| Compound | Space group | Functional | Theoretical band gap [eV] |
|---|---|---|---|
| Ga2NSb | P3m1 | HSE06+D3(BJ) | 0.00 |